{"formula": "Fr2Tl3I5", "sg": "C2/m", "xc": "hybrid DFT (HSE06)", "calculated bandgap [eV]": 3.58}
{"formula": "monoclinic ScSbO4 (001)", "sg": "P2_1/c", "case": "d_slab = 13.2 Å", "xc": "HISS", "calculated bandgap [eV]": 4.79}
{"formula": "Mg2In7", "sg": "P-31m", "xc": "HSEsol", "calculated bandgap [eV]": 0.00}
{"formula": "orthorhombic Pd2S3", "sg": "Pmmn", "xc": "HSE06+D3", "calculated bandgap [eV]": 1.17}
{"formula": "rhombohedral Ta6Co7 (10-11)", "sg": "R-3m", "case": "d_slab = 8.2 Å", "xc": "hybrid DFT (HSE06)", "calculated bandgap [eV]": 0.00}
{"formula": "monoclinic MoVSe2Te2", "sg": "Pm", "xc": "v2-sregTM", "calculated bandgap [eV]": 0.00}
{"formula": "CuV2F12", "sg": "P-1", "case": "sheet, 1 layer", "xc": "BEEF-vdW", "calculated bandgap [eV]": 0.75}
{"formula": "cubic Sc2Rh6B (111)", "sg": "Fm-3m", "case": "d_slab = 9.1 Å", "xc": "DFT (PBEsol)", "calculated bandgap [eV]": 0.00}